Computed values

Ga3AlPAs3 in Pmm2
functional: DFT-r2SCAN
harmonic average of the effective mass of holes over crystal directions: 0.195 m_0

CoNiCuAl₃(1 1 0) surface in P4mm, 6.1 Å thick layer
functional: DFT-PBEsol
mean NN distance: 2.441 Å
vertical distance between the film's topmost and bottommost nuclei: 4.234 Å
minimum distance between any two atoms: 2.370 Å

Ba₄Mg₃Ag in P4/mmm, lead-for-magnesium substitution (Pb_{Mg}) (14-fold site), site fraction 1/12
functional: r²SCAN+SOC
remark: doubtful: it includes the strain energy of another functional's geometry
substitution energy: -1.62 eV

K₄ZnBi₂ in C222₁, antimony-for-bismuth substitution (Sb_{Bi}), site fraction 1/8
functional: DFT-PBEsol
substitution energy: -0.20 eV

MgHgZn₂S₄ in I-42m, copper-for-mercury substitution (Cu_{Hg}), site fraction 1/4
functional: DFT-PBEsol
remark: doubtful
net spin magnetisation per cell: 0.398 Bohr magnetons
maximum spin magnetic moment on a single atom: 0.149 Bohr magnetons

ZrRuRhGa(1 1 0) surface in F-43m, 4.4 Å thick layer
functional: DFT-HSE06
remark: doubtful
electron work function: 4.08 eV

IrCo in Pnma
functional: DFT-r2SCAN
near-Fermi-level density of states (DOS, window half-width ≈ 0.2 eV): 1.060 states/eV per atom
spin polarization P close to the Fermi level: 0.38 %
maximum spin magnetic moment on a single atom: 1.887 Bohr magnetons

CoPt₂Ni₂(11-20) surface in R3m, 9.2 Å thick layer
functional: EAM (force field)
surface energy per unit area: 2.25 J m-2